Q: What does HSE06 give for a neutral La vacancy (site 2 of 3) in La4Sb3O4 in C2 (33-atom cell, from the pure elements) (remark: doubtful: it includes the strain energy of another functional's geometry)?
A: The ΔEf is 6.69 eV.